DFT results

According to r2SCAN+rVV10, Rb2KNaI4 (space group P2/m) has a nearest neighbours (Na–I) of 3.32 Å, a nearest neighbours (K–I) of 3.45 Å and a nearest neighbours (Rb–I) of 3.57 Å.
At the r2SCAN level, Ra2YIrO6 (space group Fm-3m) shows a mean spins with what they induce (Ir) of 1.98 μB.
According to r2SCAN, the Mössbauer signal from 119Sn nuclei in Zr6SnBi2 (space group P-62m) has an isomer shift against CaSnO3 or SnO2 (Sn) of 1.71 mm/s, a quadrupole splitting (Sn) of 0.86 mm/s, a field gradient Vzz (Sn) of -10.3 ×10²¹ V/m² and a field gradient's asymmetry (Sn) of 0.00.
According to r2SCAN, Zr2RhAu (space group P4/mmm) has a mean Bader basin volume (Zr) of 14.3 Å³, a mean Bader basin volume (Rh) of 21.8 Å³ and a mean Bader basin volume (Au) of 24.4 Å³.
At the r2SCAN level, V4AlSnC2 (space group P-6m2) shows a plasma frequency of 3.74 eV, a rms Fermi velocity of 3.69 ×10⁵ m/s, a resistivity times mean free path of 14.2 ×10⁻¹⁶ Ω m², a lowest plasma frequency of 1.73 eV, a highest plasma frequency of 4.41 eV and a resistivity times mean free path along best axis of 10.5 ×10⁻¹⁶ Ω m².
At the r2SCAN level, Fe3Ga (space group Pm-3n) shows an energy of formation of -0.1 eV per atom.
At the r2SCAN level, K5AmO5 (space group C2/m) shows an electrons per atom (filled shells, K 3p) of 5.9, a band centre from the valence band top (filled shells, K 3p) of -13.43 eV, an electrons per atom (filled shells, Am 6d) of 1.5, a band centre from the valence band top (filled shells, Am 6d) of -2.60 eV, an electrons per atom (filled shells, Am 5f) of 5.8 and a band centre from the valence band top (filled shells, Am 5f) of -1.34 eV.
According to r2SCAN, Y6RuIr5 (space group Immm) has a shear modulus of 50.0 GPa, a Young's modulus of 134 GPa, a Poisson ratio of 0.34, a density of 11.1 g/cm³, a hydrostatic bulk modulus of 137 GPa and a universal anisotropy index of 0.26.
According to r2SCAN, Pd6CuSe2 (space group Fmmm) has an interband ε2 (0.5 eV) of 95, an interband ε2 (0.75 eV) of 54, an interband ε2 (1 eV) of 41, an interband ε2 (1.25 eV) of 32, an interband ε2 (1.5 eV) of 24 and an interband ε2 (2 eV) of 19.
According to r2SCAN+rVV10, Rb4Ag2BiSb (space group Amm2) has a mean Bader basin volume (Rb) of 31.7 Å³, a mean Bader basin volume (Ag) of 35.1 Å³, a mean Bader basin volume (Bi) of 53.1 Å³ and a mean Bader basin volume (Sb) of 50.7 Å³.
According to r2SCAN+rVV10, W3MoSe2S6 (space group P3m1) has a bulk modulus of 58 GPa.
At the r2SCAN+U level, KLiPuBr5 (space group C2/c) shows a mean Bader basin volume (K) of 23.9 Å³, a mean Bader basin volume (Li) of 4.0 Å³, a mean Bader basin volume (Pu) of 21.6 Å³ and a mean Bader basin volume (Br) of 44.8 Å³.
At the r2SCAN level, VMo3P2 (space group Immm) shows a shear modulus of 125 GPa, a Young's modulus of 321 GPa, a Poisson ratio of 0.28, a density of 8.09 g/cm³, a hydrostatic bulk modulus of 244 GPa and a universal anisotropy index of 0.32.
At the r2SCAN level, CeCoOs (space group Imma) shows an electrons per atom (filled shells, Os 5d) of 6.9 and a band centre from the Fermi level (filled shells, Os 5d) of -2.88 eV.
According to r2SCAN, La5In4 (space group C2/m) has an energy of formation of -0.6 eV per atom.
According to r2SCAN, FeRuP4 (space group P2/m) has an energy above hull of 22 meV/atom, a cohesive energy of 4.62 eV/atom and a density of 5.70 g/cm³.
According to r2SCAN, HfGeSe (space group P4/nmm) has a mean Bader basin volume (Hf) of 13.6 Å³, a mean Bader basin volume (Ge) of 18.9 Å³ and a mean Bader basin volume (Se) of 24.0 Å³.
At the r2SCAN + SOC level, KScSnF6 (space group P3) shows a valence spin splitting of 4 meV, a conduction spin splitting of 0.00 meV and a conduction spin splitting coefficient α of 0.12 eV Å.
At the r2SCAN level, SrTa2Nb2O6 (space group P4/mmm) shows a nearest neighbours (Ta–O) of 2.03 Å, a nearest neighbours (Nb–O) of 2.08 Å and a nearest neighbours (Sr–O) of 2.81 Å.
At the r2SCAN level, Ba3Pb(BO3)3 (space group R-3) shows an energy above hull of 2 meV/atom, a cohesive energy of 6.02 eV/atom, a density of 5.60 g/cm³ and a formation energy with spin-orbit coupling of -2.684 eV/atom.
According to r2SCAN, ScRhIr6 (space group Fm-3m) has a plasma frequency of 6.91 eV, a rms Fermi velocity of 6.31 ×10⁵ m/s and a resistivity times mean free path of 7.17 ×10⁻¹⁶ Ω m².
At the r2SCAN level, La10Ge3Sb3 (space group P-62m) shows a log moment slope with log volume of 1.55 and a hydrostatic bulk modulus of 52.9 GPa.
According to r2SCAN, Ba3ZnSi3 (space group Imm2) has an energy of formation of -0.5 eV per atom.
At the r2SCAN level, Sc3CoGa2 (space group Pnma) shows a field gradient Vzz (Co) of 8.18 ×10²¹ V/m², a field gradient's asymmetry (Co) of 0.08, a quadrupole coupling size (Co) of 83.1 MHz and a highest NQR line (Co) of 17.8 MHz.
At the r2SCAN level, KAc(SO4)2 (space group P-1) shows a hole mass (at 7° from the normal to the bc plane) of 5.8 m_e and a hole mass (at 15° from [01−1]) of 20 m_e.
At the r2SCAN level, TbPtGe (space group Pnma) shows a states at the Fermi level of 0.41 per eV per atom.
At the r2SCAN+rVV10 level, Cs2Hg3I8 (space group Cm) shows an electrons per atom (filled shells, Cs 5p) of 6.0, a band centre from the valence band top (filled shells, Cs 5p) of -7.37 eV, an electrons per atom (filled shells, Hg 5d) of 10, a band centre from the valence band top (filled shells, Hg 5d) of -6.12 eV, an electrons per atom (filled shells, I 5p) of 5.5 and a band centre from the valence band top (filled shells, I 5p) of -1.28 eV.
At the r2SCAN level, Mg5Ir3 (space group Cmmm) shows a resistivity times mean free path along worst axis of 33.5 ×10⁻¹⁶ Ω m².
At the r2SCAN level, YSc2Mg5 (space group I4/mmm) shows a mean Bader basin volume (Y) of 23.8 Å³, a mean Bader basin volume (Sc) of 18.6 Å³ and a mean Bader basin volume (Mg) of 26.2 Å³.
At the r2SCAN level, Cu2SbAs (space group Amm2) shows a permittivity at 633 nm (ε1) of -8.7 and a permittivity at 633 nm (ε2) of 10.
According to r2SCAN, SrRh3Si2 (space group P6/mmm) has a width of hyperbolic range of 0.00 eV and a mean interband ε2 from 800 to 2500 nm of 18.
At the r2SCAN level, YbFe2Ge2 (space group I4/mmm) shows a unscreened plasma energy of free electrons of 3.72 eV, a lowest plasmon of 16.83 eV, a sunlight absorbed by an opaque piece of 47 %, a daylight through a 10 nm film of 33 %, a width of hyperbolic range of 0.00 eV and a mean interband ε2 from 800 to 2500 nm of 30.